Simulation summary

With r2SCAN, we obtain for GaAl4P5 [I-4] (+1.6% biaxial strain in the (001) plane, other dimensions held) an E(ε) − E(0) of 6.416 meV/atom and an average in-plane stress (σxx + σyy)/2 (tensile > 0) of 3.097 GPa. Calculations on BaAsF [Cmcm, #63] ((001) biaxial strain, ε∥ = +2%, ε⊥ = 0) with rev-vdW-DF2 yield an E(ε) − E(0) of 6.166 meV/atom and an average in-plane stress (σxx + σyy)/2 (tensile > 0) of 1.916 GPa.